Calculated properties

At the HSE06 level, wurtzite Al0.67Sc0.33N with La on 8.33% of the cation sites (stress-free, one quasi-random Al28Sc16La4N48 cell, single domain) (remark: not checked against measurements) shows a piezoelectric constant e33 of 2.38 C/m², a piezoelectric constant e31 of -0.62 C/m², a piezoelectric constant e15 of -0.40 C/m² and a piezoelectric constant e31,f of a clamped film of -1.99 C/m².
According to LAK, orthorhombic LaNi$_5$P$_3$ (Cmcm) (r2SCAN structure, axes a < c < b) has a product ρλ of resistivity and mean free path (constant mean free path, along a) of 14.6 ×10⁻¹⁶ Ω m², a product ρλ of resistivity and mean free path (constant mean free path, along b) of 21.3 ×10⁻¹⁶ Ω m², a product ρλ of resistivity and mean free path (constant mean free path, along c) of 20.0 ×10⁻¹⁶ Ω m² and a product ρλ of resistivity and mean free path (constant mean free path, from the conductivity's mean over directions) of 18.2 ×10⁻¹⁶ Ω m².
According to LAK on r2SCAN geometries, a Zn atom (bonded to 4 O; 2.32 Å from the defect) at interstitial H (charge +1; as a hydroxyl; nearest metals Zn at 2.3 Å, Zn at 2.4 Å, In at 2.6 Å, In at 2.6 Å and In at 2.8 Å) in amorphous 3:1:2 indium-gallium-zinc oxide (remark: such values missed their lab check; a learned potential made the glass) has a quadrupole coupling C_Q of ⁶⁷Zn of -12.6 MHz.
At the HSE06 on r2SCAN+rVV10 geometries level, an aluminum vacancy located in the (11$\bar{2}$0) 180° domain wall of wurtzite-structure AlN (the armchair inversion boundary, charge -3, one defect per 107 Å² of wall, wall moving held flat) (remark: not checked against measurements) shows a barrier for the same area of wall without the defect of 2.017 eV.
According to r2SCAN+rVV10, the reaction O-H* + SiMe2(NMe2)2 → O-SiMe2(NMe2)* + HNMe2 (SiMe2(NMe2)2 = bis(dimethylamino)dimethylsilane) on a-HfO$_2$ slab with 6.7 surface OH per nm² (1.19 nm² cell) (remark: one patch of a glass that a learned potential made) has a H-N distance at the transition state (a bond that the reaction forms) of 1.61 Å, a Si-O distance at the transition state (a bond that the reaction forms) of 2.42 Å, a O-H distance at the transition state (a bond that the reaction breaks) of 1.02 Å, a Si-N distance at the transition state (a bond that the reaction breaks) of 1.78 Å, a lower bound on the transition state's imaginary frequency of 62 cm-1 and a zero-point correction to the transition-state energy (relative to the separated reactants) of 0.13 eV.
At the rev-vdW-DF2//r2SCAN+rVV10 level, the reaction AsH3(g) → AsH2* + H* (dissociative adsorption) at the two atoms of one dimer (bare As and bare As) on clean β2(2×4)-reconstructed GaAs(001) (the dimer is a top one, 2.55 nm² cell) (remark: not checked against measurements; the adsorbed state is at another site) shows an adsorption energy before reaction (negative if bound) of -0.52 eV.
According to RPBE//rev-vdW-DF2, CH$_3$C adsorbed on the Mo (111) facet (remark: the same calculation in rev-vdW-DF2 missed its lab check) has a formation energy (against CH4(g) and H2(g)) of 1.92 eV.
According to ωB97X-D3(BJ), the gas-phase reaction Hf(MeCp)2(CH3)2 + Si(NH2)4 → Hf(NHSi(NH2)3)(MeCp)2(CH3) + CH4 (second reactant: a molecular model of an amino group; surface modeled: silicon nitride) has a H-N distance (reacting bond in the second reactant) of 1.01 Å and a H-N Mayer bond order (reacting bond in the second reactant) of 0.95.
According to transition-state theory on optB88-vdW//r2SCAN+rVV10, MoOF4 adsorbed on a full inhibitor layer of acetic acid (bound by AcOH + OH* → C2H3O2* + H2O; 3.4 per nm²) on amorphous SiO2 with 4.1 OH per nm² (1.45 nm² cell) (remark: not checked against measurements; one patch of a glass that a learned potential made; the slab has a lower form; with estimated vibrations) has a Arrhenius activation energy of molecular desorption (400 °C) of 1.07 eV, a log10 of the rate constant of molecular desorption in s⁻¹ (250 °C) of 7.5, a log10 of the rate constant of molecular desorption in s⁻¹ (400 °C) of 9.9 and a log10 of the rate constant of molecular desorption in s⁻¹ (550 °C) of 11.3.
At the LC-ωPBE-D3(BJ)/SMD//B3LYP-D4 level, H$_3$PO$_4$-promoted Si–N hydrolysis of the silicon nitride model cluster Si(OH)$_3$-N(SiH$_3$)$_2$ in water (3 further explicit waters, etchant at 1 mol/L, associative path) (remark: this method missed its lab check) shows a Gibbs energy of the reactant complex relative to the separated reactants (25 °C) of 17.5 kJ/mol, a Gibbs energy of the first transition state relative to the separated reactants (Si-O forms, 25 °C) of 79.0 kJ/mol, a Gibbs energy of the first intermediate relative to the separated reactants (adduct, 25 °C) of 50.5 kJ/mol, a Gibbs energy of the second intermediate relative to the separated reactants (adduct, 25 °C) of 43.6 kJ/mol and a Gibbs energy of the product complex relative to the separated reactants (25 °C) of -2.4 kJ/mol.
At the optB88-vdW//rev-vdW-DF2 level, MoOCl2 adsorbed on Mo/N-terminated β-Mo2N(001) (remark: the same calculation in rev-vdW-DF2 missed its lab check on binding energies; some starts fell apart, so it may be short-lived) shows a harmonic free energy of adsorption at 10 Pa (200 °C) of -3.48 eV, a harmonic free energy of adsorption at 10 Pa (300 °C) of -3.17 eV and a harmonic free energy of adsorption at 10 Pa (400 °C) of -2.87 eV.
At the transition-state theory with Eckart tunneling on ωB97M-V//ωB97X-D3(BJ) level, the exchange reaction Rh(CH$_2$CHCH$_2$)$_3$(g) + AlH(CH$_3$)$_2$(g) → RhH(CH$_2$CHCH$_2$)$_2$(g) + Al(CH$_2$CHCH$_2$)(CH$_3$)$_2$(g) (remark: not checked against measurements) shows a log10 of the rate constant in cm³ molecule⁻¹ s⁻¹ (100 °C, high-pressure limit) of -18.1, a log10 of the rate constant in cm³ molecule⁻¹ s⁻¹ (200 °C, high-pressure limit) of -17.6, a log10 of the rate constant in cm³ molecule⁻¹ s⁻¹ (300 °C, high-pressure limit) of -17.2 and a log10 of the rate constant in cm³ molecule⁻¹ s⁻¹ (400 °C, high-pressure limit) of -16.9.
According to LC-ωPBE, a near-interface Si dangling bond with three C back-bonds at Al$_2$O$_3$/4H-SiC(0001) (0.9 Å into the 4H-SiC from interface 1, the Si face, (0001), of 4H-SiC against Al2O3, total charge 0, reaction: Si• + H2 → Si-H + H) (remark: one path at one site in one model; a doubtful saddle; no saddle lies above both ends; the same calculation in HSE06 missed its lab check) has an energy of the transition state relative to the neutral dangling bond alone and H2 in the gas of 1.12 eV.
At the PBE0-D3(BJ)//ωB97X-D3(BJ) level, gaseous Co(iPr-amd) (name: (N,N'-diisopropylacetamidinato)cobalt) (remark: not checked against measurements) shows a vertical ionization energy of 5.92 eV, an adiabatic ionization energy of 5.70 eV and a vertical electron affinity of 0.39 eV.
At the transition-state theory with Eckart tunneling on ωB97M-V//ωB97X-D3(BJ) level, the gas-phase protolysis Rh(Me-amd)(CO)2 + CH3OH → Rh(CH3O)(CO)2 + HMe-amd (HMe-amd: N,N'-dimethylacetamidine, Me-amd: N,N'-dimethylacetamidinate) (remark: this method missed its lab check on rates; in ωB97M-V at 300 °C it's limited by the products' separation, so only an upper bound) shows a log10 of the rate constant in cm³ molecule⁻¹ s⁻¹ (100 °C, high-pressure limit) of -25.2, a log10 of the rate constant in cm³ molecule⁻¹ s⁻¹ (200 °C, high-pressure limit) of -21.4, a log10 of the rate constant in cm³ molecule⁻¹ s⁻¹ (300 °C, high-pressure limit) of -18.9 and a log10 of the rate constant in cm³ molecule⁻¹ s⁻¹ (400 °C, high-pressure limit) of -17.2.
According to HISS, substitutional hydrogen on an oxygen site, H_O, in amorphous indium gallium zinc oxide (In:Ga:Zn = 2:3:1) (mean over sites) (remark: a learned potential made the glass; not checked against measurements; some of its traps are shallow in r2SCAN, and may ionise in a larger cell) has a transition level below conduction band (+1/-1) of -0.30 eV and a transition level below conduction band (+1/-1, after any downhill hop at each charge) of -0.36 eV.
At the transition-state theory on RPBE level, a single Mo adatom on Au-substituted Co(0001) (Au in 1/4 of the top layer) (remark: not checked against measurements; functionals disagree on its spin; the added element's arrangement is assumed; the prefactor is assumed, and may be tenfold off) shows a rate per path of exchange with a surface atom (25 °C) of 1.2e-06 s⁻¹, a rate per path of exchange with a surface atom (100 °C) of 0.0066 s⁻¹, a rate per path of exchange with a surface atom (250 °C) of 120 s⁻¹ and a rate per path of exchange with a surface atom (400 °C) of 29000 s⁻¹.
According to HSE06 on r2SCAN geometries, a Zn atom (with a share of the trapped electrons; neighbours O at 2.00, 2.01 and 2.03 Å; nearest metal Zn at 2.58 Å; 3.85 Å from the defect) at interstitial H (charge -1; as a hydroxyl; nearest metals Zn at 2.5 Å, In at 2.5 Å, Zn at 2.6 Å, Zn at 2.6 Å and In at 2.7 Å) in amorphous 1:1:4 indium-gallium-zinc oxide (remark: such values missed their lab check; a learned potential made the glass; it may ionize in a larger cell; metals trap two of the electrons, and in HSE06 such forms are almost never as stable as charge +1; includes a lasting rearrangement of the glass) has a quadrupole coupling C_Q of ⁶⁷Zn of -14.4 MHz and a field-gradient asymmetry η of 0.36.
According to r2SCAN, vacant N site near the boundary between Al$_2$O$_3$ and GaN(0001) (1.5 Å into the GaN from interface 1, the Ga face, (0001), of GaN against Al2O3) (remark: one site in one model; one charge is only metastable; the defect moves or rebonds away from this site; includes a wider rearrangement of the stack; the same calculation in HSE06 missed its lab check) has a transition level above valence band of GaN (+1/0) of 3.20 eV and a transition level above valence band of GaN (+1/-1) of 2.68 eV.
At the scalar-relativistic PBE0 level, a free pair of neutral nitrogen and indium atoms (lowest electronic state found, relative to the separate atoms) (remark: not checked against measurements) shows an interaction energy (0.45 Å apart) of 964.8 eV, an interaction energy (0.5 Å apart) of 714.3 eV, an interaction energy (0.6 Å apart) of 395.8 eV, an interaction energy (0.7 Å apart) of 227.5 eV, an interaction energy (0.8 Å apart) of 136.2 eV and an interaction energy (0.9 Å apart) of 83.83 eV.
At the r2SCAN on HSE06 geometries level, an oxygen substitutional on carbon adjacent to a phosphorus substitutional on silicon (O$_{C}$–P$_{Si}$) in 4H-SiC (4H polytype, charge +2, spin 1/2, on the hexagonal site of C and the quasi-cubic site of Si, about Cs symmetry, nucleus: Si with 4 C at 1.86 to 1.91 Å, 2.9 Å from the atom with the most spin, mean of 2 alike) (remark: the isotropic part lacks core polarization) shows an isotropic ²⁹Si hyperfine coupling a of -41.4 MHz and an axial ²⁹Si hyperfine coupling b (A∥ = a + 2b) of -4.20 MHz.
According to r2SCAN + SOC, B2 MgAu (r2SCAN structure) has a product ρλ of resistivity and mean free path (constant mean free path) of 8.98 ×10⁻¹⁶ Ω m².
According to LDA on r2SCAN geometries, the I1 stacking fault on (0001) in Y (P63/mmc) (remark: not checked against measurements) has a fault energy of -9.2 mJ/m².
According to r2SCAN+rVV10 with HSE06 band edges, an indium substitutional on arsenic (In$_{As}$) in monoclinic As$_2$Se$_3$ (on the 4e site with 3 Se neighbours at a mean 2.42 Å) (remark: a lower state may be missing; a charge may not be stable) has a transition level above valence band (0/-1) of 1.73 eV and a transition level below conduction band (0/-1) of 0.26 eV.